First-principles data

- Cl:Si(001)-2×1, reaction BH3(g) + Cl* → BH2* + HCl(g) (exchange with a surface group; the two bonds swap partners) at a surface Ge atom next to Si, 2.36 nm² supercell: r2SCAN+rVV10 Δμz per cell at the TS relative to the surface before reaction (z along the outward normal) 0.11 e Å, Hirshfeld atomic charge q of the Ge reaction center at the transition state 0.07 e, Hirshfeld atomic charge q of the Cl reaction center at the transition state -0.21 e, Hirshfeld atomic charge q of the B reaction center at the transition state -0.02 e, Hirshfeld atomic charge q of the H reaction center at the transition state 0.01 e, shift in the cell's dipole toward the vacuum after the step and purge of any gaseous product, referenced to the pre-step surface 0.14 e Å
- planar-constrained hexagonal h-GaN with 16.7% of the cations replaced by La, εxx = εyy = 0% referred to the wurtzite phase's (0001) plane, one SQS realization, Ga40La8N48: DFT-LDA (remark: not checked against measurements) energy relative to the wurtzite film 446.5 meV per formula unit